First-principles data

Compound  Symmetry  Case  Method  Result
InGaAlN3  Cc  Hg substituting for In, 1 in 6  PBEsol  net spin moment of the cell 0.963 μB; largest spin moment on one atom 0.149 μB
MgGeNb2O8  Cm  Mo substituting for Nb (site 2 of 2), 1 out of 8  r2SCAN  net spin moment of the cell 1 μB